Computed values

With DFT (PBEsol), we obtain for the (3 -1 1) face of Cu in Fm-3m, #225 (unreconstructed, vicinal to (100)) (remark: not checked against measurements) an electron work function of 4.52 eV.